DFT results

| crystal | case | method | electron effective mass m* [m₀] |
|---|---|---|---|
| CrOBr | sheet, -3% biaxial strain in its plane | DFT (PBEsol) | 0.90 |